Formula & Symmetry & System & Functional & Result & measured \\
\hline
hexagonal CoNi$_5$ & No. 189 & +1% (0001) biaxial strain & PBEsol & a 4.286 Å; c-axis length 3.972 Å; mass per unit volume 9.260 g/cm^3; average nearest-neighbour interatomic distance 2.445 Å; minimum first-shell distance around Ni 2.444 Å; distance from nickel to the furthest atom in its first coordination sphere 2.478 Å & - \\
tetragonal Ru$_2$Cu$_7$Al$_3$ & No. 119 & - & r2SCAN & a 3.686 Å; c-axis length 22.03 Å; mass per unit volume 8.077 g/cm^3; average nearest-neighbour interatomic distance 2.563 Å; minimum first-shell distance around Cu 2.534 Å; distance from copper to the furthest atom in its first coordination sphere 2.678 Å & - \\
Rb2O8IBr & I-4m2 & at 2.5 GPa & HSE06 & a 5.602 Å; c-axis length 13.73 Å; mass per unit volume 3.898 g/cm^3; average nearest-neighbour interatomic distance 1.877 Å; minimum first-shell distance around Rb 2.800 Å; distance from rubidium to the furthest atom in its first coordination sphere 3.260 Å & - \\
Hf2Si & I4/mcm & - & r2SCAN & a 6.548 Å; c-axis length 5.168 Å; mass per unit volume 11.54 g/cm^3; average nearest-neighbour interatomic distance 2.720 Å; minimum first-shell distance around Si 2.584 Å; distance from silicon to the furthest atom in its first coordination sphere 2.788 Å & a = 6.48, c = 5.21 Å (tetragonal), density 11.7 g/cm³ (C16, X-ray density) \\
tetragonal Mn$_4$NiAl$_5$ & No. 123 & - & r2SCAN & a 2.737 Å; c-axis length 17.46 Å; mass per unit volume 5.248 g/cm^3; average nearest-neighbour interatomic distance 2.589 Å & - \\
rhombohedral MnFe & No. 166 & - & PBEsol & a 2.425 Å; c-axis length 11.91 Å; mass per unit volume 9.101 g/cm^3; average nearest-neighbour interatomic distance 2.425 Å; shortest distance between iron and a neighbouring atom 2.425 Å & - \\
Ta10Nb3 & P-1 & at 6 GPa & r2SCAN & a 5.428 Å; lattice parameter b 5.440 Å; c-axis length 8.004 Å; mass per unit volume 15.19 g/cm^3; average nearest-neighbour interatomic distance 2.813 Å; minimum first-shell distance around Nb 2.793 Å & - \\
monoclinic OsGaO$_4$ & No. 14 & -1% (100) biaxial strain & r2SCAN & a 5.490 Å; lattice parameter b 4.467 Å; c-axis length 5.422 Å; mass per unit volume 8.687 g/cm^3; average nearest-neighbour interatomic distance 1.931 Å; minimum first-shell distance around Os 1.908 Å & - \\
hexagonal lanthanum oxysulfide & - & -3% strain applied along the [1$\bar{1}$00] axis & r2SCAN & a 3.975 Å; c-axis length 7.015 Å; mass per unit volume 5.797 g/cm^3; average nearest-neighbour interatomic distance 2.512 Å; minimum first-shell distance around La 2.388 Å; distance from lanthanum to the furthest atom in its first coordination sphere 2.435 Å & unstrained La2O2S (P-3m1): density 5730 kg/m³; unstrained La2O2S (hexagonal, P-3m1): a = 4.062, c = 6.943 Å \\
monoclinic Sn$_2$Ge$_2$SeTe$_3$ & No. 8 & - & r2SCAN & a 15.10 Å; lattice parameter b 4.278 Å; c-axis length 7.408 Å; mass per unit volume 5.923 g/cm^3; average nearest-neighbour interatomic distance 2.790 Å; angle β between the conventional lattice vectors a and c 98.31 ° & - \\
tetragonal Co$_2$Ag$_3$Al$_3$ & No. 123 & 5 GPa & PBEsol & a 2.985 Å; c-axis length 12.15 Å; mass per unit volume 8.007 g/cm^3; average nearest-neighbour interatomic distance 2.517 Å; minimum first-shell distance around Al 2.373 Å; distance from aluminum to the furthest atom in its first coordination sphere 3.249 Å & - \\
hexagonal YPd$_2$Al$_3$ & No. 191 & - & r2SCAN & a 5.361 Å; c-axis length 4.205 Å; mass per unit volume 6.072 g/cm^3; average nearest-neighbour interatomic distance 2.691 Å & - \\